Calculated properties

ordered In0.75Ga0.25P (Amm2) / DFT-PBEsol / cell volume per atom 24.0 A^3/atom
rutile hafnia(001) surface, 4.9 Å thick / HSE06@PBE / electron affinity 1.91 eV; vs experiment: HfO2 (phase not stated): electron affinity 2.5 eV
ordered In0.625Al0.375P (R3m), point defect V_{In}⁰ (site 5 of 5), supercell size: 48 atoms / DFT-PBEsol / average outward displacement of the defect's nearest neighbors -0.268 Å / largest displacement of a host atom 0.359 Å
ordered Hf0.5Ti0.5Se2 (C2/m), 2D sheet, 3L / DFT-PBEsol (remark: doubtful) / N(E) within ~0.2 eV of EF 0.182 states/eV per atom
titanium tantalum silicide (TiTaSi4) (Amm2), (010) face, 5.3 Å thick / DFT-PBEsol / surface energy σ 2.16 J/m²
MoGeSi(110) surface (I4mm), 4.6 Å thick / MACE-MPA-0 (machine-learned potential) / surface energy σ 1.55 J/m²
Ga2Tl2SeTeS2 (Pma2) / DFT-PBEsol / theoretical density 6.710 g/cm^3 / average nearest-neighbor distance 2.595 Å / unit-cell edge length a 6.353 Å / b-axis lattice constant 7.987 Å / lattice parameter c 7.987 Å / average distance d_avg from Te to the 2 nearest atoms 2.630 Å
TaP (tantalum phosphide) (P-6m2), (11-20) face, 9.9 Å thick / DFT-PBEsol / average nearest-neighbor distance 2.480 Å / distance between the top and bottom atomic planes of the slab 8.306 Å / minimum distance between any two atoms 2.443 Å